DFT results

Crystal; Symmetry; Method; Heat of formation [eV per atom]
KAgPb2I6; No. 146; r2SCAN+rVV10; -0.78
RbTlCdI4; No. 11; r2SCAN+rVV10; -0.99